Simulation summary

wurtzite gallium nitride [P6_3mc], interstitial N (N(i)), charge 0, spin 1/2, about Cs symmetry, nucleus: Ga with 4 N at 1.88 to 1.94 Å, 1.88 Å from the atom with the most spin
functional: HSE06
⁶⁹Ga quadrupolar coupling constant C_Q: 20.8 MHz
electric field gradient asymmetry parameter: 0.01
atomic spin population (Voronoi partitioning): -0.004 electrons
PAW-sphere s spin population of the atom: -0.004 electrons
l = 1 component of the spin population in the atom's PAW sphere: -0.009 electrons
d-projected spin magnetization within the atom's PAW sphere: 0.005 electrons